Relaxed structures from a DFT study of interstitial N at the coincidence interface of Si-terminated CoSi2(111) with Ti(0001)

They can include metastable forms and reference structures, such as a clean host or a free molecule. Learned potentials proposed many of the starting structures, and made any amorphous part.

A slab (Co35NSi70Ti48, net moment 16.5 μB), relaxed in r2SCAN with the first 33 atoms held:
154
Lattice="9.3964 3.255 0 -7.5171 6.51 0 0 0 35.7" pbc="T T F"
Ti -2.58 3.977 13.349
Ti -0.26 5.552 13.349
Ti -2.784 6.773 13.349
Ti 3.94 2.814 13.506
Ti 2.346 4.963 13.506
Ti 5.004 5.27 13.506
Ti 0.183 2.941 13.698
Ti -5.062 4.899 13.698
Ti -0.744 8.462 13.698
Ti 1.878 1.007 14.305
Ti 7.6 4.387 14.305
Ti 1.812 7.653 14.305
Si -1.721 3.299 15.64
Si 1.962 3.299 15.58
Si 5.573 3.314 15.58
Si -3.801 6.369 15.64
Si 3.755 6.434 15.58
Si -0.102 6.635 15.64
Si 0.005 0.009 15.672
Co 3.778 2.088 16.165
Co -1.875 5.434 16.181
Co 1.797 5.467 16.165
Co 5.714 5.493 16.165
Co 0.105 2.149 16.272
Co -5.709 5.362 16.272
Co -0.02 8.791 16.272
Si 3.763 4.349 17.016
Si 1.924 1.046 17.115
Si -3.763 4.343 17.086
Si 0.015 4.344 17.086
Si 7.544 4.408 17.115
Si -1.876 7.615 17.086
Si 1.822 7.593 17.115
Ti 4.753 1.67 6.499
Ti 3.769 4.349 6.506
Ti 0.955 4.835 6.499
Ti -1.871 5.433 6.535
Ti 5.593 6.541 6.5
Ti 1.886 2.109 6.627
Ti -0.949 2.662 6.591
Ti 6.649 3.84 6.629
Ti -4.732 6.021 6.59
Ti 2.768 7.1 6.626
Ti 0.068 7.618 6.589
Ti 0.008 0.01 6.834
Ti 3.422 2.728 8.749
Ti -2.202 3.784 8.726
Ti 2.536 5.459 8.749
Ti -0.278 5.972 8.726
Ti -3.134 6.545 8.727
Ti 6.27 2.176 8.763
Ti 0.634 3.269 8.762
Ti -4.999 4.348 8.762
Ti 5.344 4.86 8.753
Ti 1.558 0.588 9.026
Ti 8.129 4.316 9.031
Ti 1.614 8.142 9.027
Ti 4.796 1.746 11.082
Ti 3.764 4.35 11.1
Ti 0.994 4.761 11.081
Ti -1.874 5.436 11.13
Ti 5.504 6.546 11.082
Ti -0.968 2.747 11.265
Ti -4.655 5.997 11.267
Ti 0.004 7.564 11.266
Ti 1.922 2.114 11.479
Ti 6.623 3.875 11.481
Ti 2.748 7.063 11.479
Ti 0.006 0.011 12.13
Si 3.77 2.167 18.546
Si -1.875 5.43 18.547
Si 1.87 5.436 18.546
Si 5.65 5.447 18.545
Si 0.031 2.181 18.591
Si -5.643 5.414 18.592
Si -0.007 8.706 18.59
Co 3.76 4.351 19.277
Co -1.877 7.593 19.348
Co 1.908 1.089 19.366
Co -3.751 4.348 19.35
Co 0.004 4.353 19.351
Co 7.519 4.372 19.357
Co 1.866 7.589 19.365
Si 0.006 0.009 20.121
Si -1.874 3.277 20.126
Si 1.891 3.269 20.119
Si 5.633 3.267 20.085
Si -3.743 6.509 20.14
Si -0.005 6.511 20.135
Si 3.76 6.511 20.116
Si 3.762 4.351 21.611
Si 7.529 4.352 21.65
Si 1.889 1.09 21.663
Si -3.754 4.355 21.656
Si 0.014 4.353 21.661
Si -1.876 7.593 21.65
Si 1.89 7.598 21.663
Co 0.008 0.004 22.422
Co -1.875 3.265 22.419
Co 1.899 3.265 22.427
Co 5.636 3.258 22.366
Co 0.009 6.525 22.438
Co 3.766 6.511 22.424
Co -3.754 6.518 22.45
Si 0.011 2.18 23.166
Si 3.763 2.176 23.203
Si -5.634 5.423 23.189
Si -1.868 5.429 23.191
Si 1.886 5.434 23.205
Si 5.645 5.428 23.166
Si 0.007 8.692 23.179
Si 5.63 3.249 24.599
Si -1.869 3.256 24.705
Si 1.908 3.283 24.726
Si -7.493 6.499 24.712
Si -3.752 6.523 24.738
Si 0.001 6.532 24.732
Si 3.77 6.507 24.723
Co 0.05 2.191 25.459
Co -5.612 5.416 25.503
Co -1.872 5.408 25.5
Co 5.641 5.375 25.487
Co 1.862 5.463 25.526
Co -0.031 8.718 25.506
Co 3.798 2.195 25.558
Si 7.605 4.397 26.192
Si 1.898 1.069 26.282
Si -3.73 4.332 26.26
Si 0.01 4.362 26.288
Si 3.676 4.383 26.258
Si -1.881 7.519 26.252
Si 1.901 7.615 26.287
Co 5.706 3.307 26.983
Si 0.048 2.205 27.704
Si 5.559 5.516 27.728
Si 0.058 8.571 27.746
Si -5.522 5.351 27.8
Si -1.857 5.511 27.824
Si 3.614 2.075 27.871
Si 1.888 5.44 27.862
Co -1.867 7.765 28.549
Co 1.703 0.967 28.621
Co -3.607 4.259 28.602
Co -0.041 4.289 28.615
Co 3.868 4.282 28.552
Co 1.899 7.705 28.641
Si 1.896 3.247 29.244
Si -1.853 2.87 29.263
Si 9.017 3.475 29.29
Si -3.744 6.499 29.266
Si -0.012 6.505 29.26
Si 3.76 6.497 29.27
Si 5.949 3.453 29.373
N 7.496 4.358 29.762
